At the HSE06 + spin-orbit coupling level, Al for Ge in plane 5 (site 3, with 1 Ge and 3 Si as neighbours) at a contact of amorphous Ti0.50(Si,Ge)0.50 on Si0.5Ge0.5, sample 4 shows a segregation energy from the bulk of -0.463 eV and a shift of the electron barrier of 0.780 eV.